HSE06 ΔSCF gives an O atom (bonded to 3 Zn at 1.92 to 2.09 Å and 1 In at 2.10 Å; 2.9 Å from the defect's centre; 0.2 Å into the amorphous InGaZnO4 from the interface) at an O vacancy with added F (charge +1; 0.9 Å into the amorphous InGaZnO4 from the interface) in a stack of a-HfO₂ on a-InGaZnO₄ (remark: atoms' shifts narrowly missed their lab check; one small model of the interface; includes a wider rearrangement of the stack) a change in the same atom's O 1s binding energy on introducing the defect of 0.76 eV. DFT-HSE06 gives Ga on Mg's site next to Ti on Mg's site in MgO (space group Fm-3m) (in its lowest form at each charge) (remark: the pair may not be bound; not checked against measurements) an ε(2+/1+) − Ev of 4.55 eV, a pressure coefficient of ε(+2/+1) − EV of 1 meV/GPa and a pressure coefficient of EC − ε(+2/+1) of 63 meV/GPa. rev-vdW-DF2 predicts that the dissociation of adsorbed CH₃CH₂I into CH₃CHI* and H* on Ir(111) bearing 1.9 hexafluoroacetylacetonate per nm² (1.61 nm² cell, hfac: hexafluoroacetylacetonate) (remark: this method missed its lab check on clean surfaces' barriers; any barrier to entering the layer is left out) has a TS energy vs. gas-phase reactant of -0.48 eV. DFT-HSE06 predicts that near-interfacial V_O defect with one N atom added, a-Al₂O₃ on a-InGaZnO₄ (6.6 Å deep in a-InGaZnO₄, measured from interface 2) (remark: one site in one model; a metastable level; includes a wider rearrangement of the stack; this method missed its lab check) has an Et − Ev (0/-1), a-InGaZnO₄ of 1.01 eV. rev-vdW-DF2 gives the band of the bend of OH bonded to Hf and Si (one mode per cell) at the reacting site before the step O-HfI3* + H → O-HfI2* + HI (earlier: HfI4 binds at O-H and loses I as HI) on Q³ α-cristobalite SiO₂(101) surface (4.9 SiOH nm⁻²) (1.6 nm² surface cell) (remark: such values missed their lab check in r2SCAN+rVV10) a harmonic frequency of 1136 cm⁻¹. r²SCAN+rVV10//rev-vdW-DF2 gives the sublimation 1/2 In2(hmds)4Cl2(s) → InC12ClH36N2Si4(g) (molecular crystal, space group P-1, 2 formula units per primitive cell) (remark: the same calculation in rev-vdW-DF2 missed its lab check on differences between like compounds) an energy of sublimation in the static-lattice approximation of 144.0 kJ/mol and a heat of sublimation at 298 K (approximated as static energy − 2RT) of 139.0 kJ/mol. DFT-HSE06 gives Si on Ga's site next to a vacancy of Ga in zinc-blende GaAs (space group F-43m) (charge 0, spin 1, about C1 symmetry, nucleus: Si with 4 As at 2.36 to 2.40 Å, part of the defect, 6.11 Å from the atom with the most spin) (remark: the ground state is unsure) a spin density integrated over the atom's Voronoi cell of 0.007 electrons, a p-projected spin magnetization within the atom's PAW sphere of 0.002 electrons and a d contribution to the site's PAW-sphere spin magnetisation of 0.001 electrons. HSE06 on r²SCAN geometries gives an O atom (bonded to 3 In and 1 Ga; 2.85 Å from the defect) at interstitial H (charge -1; as H on metal; nearest metals In at 1.8 Å, In at 2.0 Å, Ga at 2.7 Å, In at 3.5 Å and In at 3.6 Å) in a-InGaO (In:Ga = 2:1) (remark: such values missed their lab check; a learned potential made the glass; usually not the lowest form at this charge; includes a lasting rearrangement of the glass) a ¹⁷O quadrupole coupling C_Q (eQV_zz/h) of -3.23 MHz. HSE06 on r²SCAN geometries gives a Zn atom (bonded to 4 O; 3.88 Å from the defect) at interstitial H (charge -1; as a hydroxyl; nearest metals Zn at 2.3 Å, In at 2.6 Å, Ga at 2.8 Å, In at 2.9 Å and Zn at 3.0 Å) in amorphous multicomponent oxide with In, Ga and Zn cations in a mole ratio of 5:1:3 (remark: such values missed their lab check; a learned potential made the glass; it may ionize in a larger cell; metals trap two of the electrons, and in HSE06 such forms are almost never as stable as charge +1; the sign means little, as η is near 1) a C_Q(⁶⁷Zn) of -22.0 MHz. binary-encounter-Bethe (BEB) theory on G0W0 levels//ωB97X-D3(BJ) predicts that gaseous VI (name: vanadium monoiodide) (remark: not checked against measurements) has an electron-impact TICS at 8 eV of 0.0520 Å², an electron-impact TICS at 10 eV of 0.829 Å², an electron-impact TICS at 12 eV of 2.40 Å², an electron-impact TICS at 15 eV of 4.41 Å², an electron-impact TICS at 20 eV of 6.73 Å² and an electron-impact TICS at 30 eV of 9.32 Å². rev-vdW-DF2 predicts that the band of the Si-N stretch of NH2 bonded to Hf and Si (one mode per cell) at the reacting site before the step N-Hf(NH2)(NEtMe)2* + NH3 → N-Hf(NH2)2(NEtMe)* + HNEtMe (earlier: Hf(NEtMe)4 binds at N-H and loses NEtMe as HNEtMe, then NH3 replaces the grafted group's NEtMe with NH2, releasing HNEtMe) on β-Si₃N₄(0001) with NH₂ and NH coverages of 6.0 and 6.0 nm⁻² (1.5 nm² surface cell) (remark: not checked against measurements) has an IIR per cell (E ⊥ surface) of 28 km/mol. optB88-vdW//rev-vdW-DF2 gives the dissociation of adsorbed NbBr₅ into adsorbed NbBr₄ and adsorbed Br on the Si-terminated (101̄2) surface of NbSi₂ precovered with 6.5 Br per nm² (supercell area of 1.53 nm²) (remark: the same calculation in rev-vdW-DF2 missed its lab check on clean surfaces' barriers; the surface itself rearranges; the barrier may be far too high, as the top wasn't joined to the reactant; any barrier to entering the layer is left out; no saddle, as the path falls straight to the products) an E_max of the proposed path vs. gas-phase reactant of -0.28 eV. HSE06 ΔSCF predicts that an O atom (bonded to 1 Zn at 1.93 Å and 2 In at 2.06 Å; 2.7 Å from the defect's centre; 2.8 Å into the amorphous InGaZnO4 from the interface) at a Ga vacancy with added H (charge -2; 1.1 Å into the amorphous InGaZnO4 from the interface) in a stack of amorphous SiO2 on amorphous InGaZnO4 (model 2) (remark: atoms' shifts narrowly missed their lab check; one small model of the interface; includes a wider rearrangement of the stack; atoms move off their sites) has an O 1s binding energy shift relative to the average inside the defect-free amorphous InGaZnO₄ of -1.02 eV. r²SCAN+rVV10 gives the reaction Si-O + H2 → Si-H + H-O of one molecule with one Si-O bond in amorphous phase of MgSiO₃ (at the bond with the lowest-energy activated complex found) (remark: barely checked against measurements; a learned potential made the glass; probably about 0.2 eV too low, to judge by coupled cluster on molecules; the search is unsure in glasses with a metal) a barrier to reaction from the molecule's energetically most favourable state beside the bond of 1.49 eV. DFT-r2SCAN predicts that a Ga atom (neighbours O at 1.87, 1.90, 1.92 and 2.01 Å; H at 1.78 Å; nearest metal Ga at 3.13 Å; 1.78 Å from the defect) at an O vacancy with one H 4.2 Å away (charge -1; as H on metal; the missing O was bonded to 1 In and 2 Ga; the metals nearest to the vacant site are Zn at 1.7 Å, In at 1.8 Å, In at 2.3 Å, In at 2.4 Å and Ga at 3.5 Å) in amorphous In-Ga-Zn oxide (In:Ga:Zn = 4:1:1) (remark: not checked against measurements; a learned potential made the glass; metals trap two of the electrons, and in HSE06 such forms are almost never as stable as charge +1; without the cell's charged background, about 0.2 eV higher per unit of positive charge; with the core hole its sign may differ) has an initial-state Ga 1s core-level binding energy shift relative to the Ga average in the defect-free film of 0.07 eV and a Ga 1s binding energy shift in the initial-state approximation, relative to the same atom without the defect of 0.22 eV. ωB97M-V//ωB97X-D3(BJ) gives the gas-phase oxygen transfer IrCp + N2O → IrOCp + N2 (remark: this method missed its lab check on transition metals' reaction enthalpies; strong spin-orbit coupling is left out) a ΔrH(298 K) of -475.3 kJ/mol, a reaction free energy ΔG at 100 °C and 1 bar of -460.5 kJ/mol, a reaction free energy ΔG at 200 °C and 1 bar of -456.7 kJ/mol, a reaction free energy ΔG at 300 °C and 1 bar of -453.0 kJ/mol and a reaction free energy ΔG at 400 °C and 1 bar of -449.2 kJ/mol. RPBE//rev-vdW-DF2 predicts that AlCl₂* dissociation to AlCl* and Cl* on the Al/Co-terminated CoAl(110) surface at a preadsorbed P coverage of 5.5 nm⁻² (supercell area of 0.91 nm²) (remark: the program warned about an electronic state; the saddle has no imaginary mode on a rigid slab; the surface itself rearranges) has an ETS − EIS, with the adsorbed reactant as initial state of 1.00 eV. PBEsol on rescaled r²SCAN geometries predicts that S bound to a monovacancy in cubic aluminum (Al) (space group Fm3̄m) (equilibrated vacancies, P_H₂S = P_H₂ = 1 bar, provided no compound phase forms) (remark: not checked against measurements) has a log10 of the sulfur solubility (atoms per host atom) at 100 °C of -8.4, a log10 of the sulfur solubility (atoms per host atom) at 400 °C of -5.0 and a log10 of the sulfur solubility (atoms per host atom) at 800 °C of -3.3. RPBE predicts that diffusion of the pair of substitutional W and a vacancy on Ni sites along the Σ3 (112)[1-10] symmetric tilt grain boundary in CsCl-type NiAl (remark: not checked against measurements; a path might leave an antisite behind; may depend on the cell's width; a lower path may exist) has a migration energy along [111̄] of 2.65 eV, a lowest activation energy for migration along the boundary minus that in the bulk of 0.12 eV and a migration barrier in the easiest direction minus the bulk's, plus the segregation energy of -0.33 eV. rev-vdW-DF2 on r²SCAN+rVV10 geometries predicts that one NH3 molecule in amorphous SiO_x (x = 1.75) in a supercell of composition Si₄₀O₇₀ (at one cell's bottleneck, in a ring of 8 Si and 7 O atoms, centred 2.39 Å from the nearest atom of the undisturbed glass, closest contact H to O 1.98 Å) (remark: not checked against measurements; the glass is a bond-switching model) has a permeation barrier (highest point on the lowest-barrier path through the glass, relative to the free gas) of 0.37 eV and a diffusion barrier (highest point on the lowest-barrier path through the glass, relative to the lowest-energy site) of 0.94 eV. r²SCAN on HSE06 geometries gives a copper–nitrogen defect pair (Cu_Zn–N_O) in wurtzite zinc oxide (charge -1, spin 1/2, about C3v symmetry, nucleus: O with 4 Zn at 1.95 to 2.01 Å, 3.8 Å from the atom with the most spin, mean of 6 alike) a ¹⁷O quadrupolar coupling constant CQ of 0.44 MHz and a spin density integrated over the atom's Voronoi cell of -0.001 electrons. harmonic transition-state theory on RPBE//rev-vdW-DF2 gives the reaction Mo(PhEt)2* → Mo(cyclo[C(CHCH3)CHCHCHCHCH])(PhEt)* + H* on Mo(321) (PhEt: ethylbenzene) (remark: an adsorbate's ring lies on the surface, and has nearly left its metal) a log10 of the forward rate coefficient in s⁻¹ at 200 °C of 5.7, a log10 of the forward rate coefficient in s⁻¹ at 300 °C of 6.8 and a log10 of the forward rate coefficient in s⁻¹ at 400 °C of 7.7. DFT-PBEsol predicts that Gd-doped polar orthorhombic Hf₀.₇₅Zr₀.₂₅O₂ (Pca2₁) with Gd on 6.25% of cation sites and charge-compensating vacancies on 1.56% of O sites (unstressed, one Hf₂₃Zr₇Gd₂O₆₃ SQS, uniform polarization inversion, SA-type oxygen displacement across the cation planes, Pbcm structure on the path) (remark: not checked against measurements) has a ferroelectric switching barrier of 152.5 meV per formula unit, an energy difference between the reversed and initial states at fixed dopant positions of 2.7 meV per formula unit and a ferroelectric polarization Ps along c, half of the total reversal 2P_s of 66.5 μC/cm². DFT-r2SCAN gives N on O's site next to Zr on La's site in hexagonal La2O3 (space group P-3m1) (charge -2, on the O site with 6 La at 2.73 Å) (remark: such values missed their lab check) an initial-state O 1s core-level binding-energy shift relative to the perfect crystal, averaged over 2 atoms 2.3 Å from the defect center of -0.01 eV, an initial-state O 1s core-level binding-energy shift relative to the perfect crystal, averaged over 2 atoms 3.3 Å from the defect center of -0.26 eV, an initial-state O 1s core-level binding energy shift relative to the pristine crystal, averaged over 2 atoms at 3.5 Å from the defect center (lower value of 2 inequivalent site types at that distance) of -0.36 eV, an initial-state O 1s core-level binding energy shift relative to the pristine crystal for an atom 3.5 Å from the defect center (higher value of 2 inequivalent site types at that distance) of -0.25 eV, an initial-state O 1s core-level shift ΔEB with respect to the perfect crystal for the atom at 3.6 Å from the defect centre of -0.19 eV and an initial-state O 1s core-level binding-energy shift relative to the perfect crystal, averaged over 2 atoms 4.3 Å from the defect center of -0.18 eV. DFT-HSE06 gives a regular Si atom (as a self-trapping site) near the interface of SiO2 on Si3N4 (layer: amorphous SiO₂, distance from interface 2: 0.8 Å, bonded atoms: 1 N + 3 O) (remark: one site in one model) a total spin magnetic moment (q = 0) of 0.00 Bohr magnetons. r²SCAN+rVV10 predicts that the reaction Si-H + H2 → Si-H + H2 of one molecule with one Si-H bond in Si-rich hydrogenated amorphous silicon nitride (a-SiN:H, 13 at.% H, Si₅₂N₅₆H₁₆ supercell) (at one 1.49 Å bond picked as typical, with the attacked Si bonded to 1 H, 1 N and 2 Si, and the leaving H to 1 Si, before the molecule comes) (remark: the glass is a bond-switching model) has a Bader charge on the attacked Si atom of 1.41 e and a partial charge (Bader) on the leaving H of -0.66 e. HSE06-D3(BJ)//r²SCAN+rVV10 predicts that a neutral Te atom on Ge's site in H-terminated Ge(110) (1.36 nm² supercell) (remark: r2SCAN+rVV10 missed its lab check) has an E_seg(6→surface), negative = favourable of -1.36 eV, an E_seg(6→3), negative = favourable of 0.02 eV, an E_seg(6→4), negative = favourable of -0.01 eV and a ΔE_seg (6th layer → top layer, H from the top-layer site lost as ½ H₂(g)), negative when favorable of -1.77 eV. PBEsol on r²SCAN+rVV10 geometries predicts that a short-circuited Ru(0001)/Hf₀.₅Zr₀.₅O₂(111)/Ru(0001) capacitor with a polar Pca2_1 film (6 cation planes thick, ordered alloy, hcp Ru strained to fit the film, abrupt single-domain model, polarization counted from cubic fluorite, with Mg in place of all the outermost cations and 1 O removed for each outermost cation at its top interface, polarized toward the top interface) (remark: not checked against measurements) has an out-of-plane electric field Ez inside the film (negative if antiparallel to P) of 3.7 MV/cm. detailed balance with unit sticking on rev-vdW-DF2 predicts that SiCl2 adsorbed on Mo/Si-terminated tetragonal MoSi2(110) (remark: this method missed its lab check on binding energies) has a base-10 logarithm of the desorption rate constant in s⁻¹ at 200 °C of -8.9, a base-10 logarithm of the desorption rate constant in s⁻¹ at 300 °C of -4.4 and a base-10 logarithm of the desorption rate constant in s⁻¹ at 400 °C of -1.3. rev-vdW-DF2 gives the reaction Al(C2H5)(Cp)* → Al(C2H5)* + (Cp)* on Al/Sc-terminated Al3Sc(111) (remark: this method puts whole depositions too far uphill) a ΔE of reaction with adsorbates at infinite separation of -0.90 eV. DFT-PBEsol predicts that the band of the antisymmetric W-F stretch of F bonded to W (one mode per cell) at the reacting site after the step WF6 → WF5* + F* on Ru(0001), with a quarter layer of O in hcp hollows (2×2) (1.0 nm² cell) (remark: the product may have lower forms) has a mean bond distance of the stretching bonds of 1.837 Å. rev-vdW-DF2 gives the reaction Al(C2H5)3* → Al(C2H5)2* + C2H5* on Al-terminated RuAl(100) precovered with 1.9 dmbd per nm² (1.61 nm² cell, dmbd: 2,3-dimethylbutadiene) (remark: this method missed its lab check on clean surfaces' barriers; the layer rearranges into a higher form than its reference, and a lower one may exist) an ETS − EIS, with the adsorbed reactant as initial state of 1.51 eV and a TS energy vs. gas-phase reactant of 0.56 eV.